compound; symmetry; functional; remark; highest phonon frequency [cm-1]
Ag₂SnSe₂S; Cmc2₁; r2SCAN+rVV10; may be too low, without LO-TO splitting; 314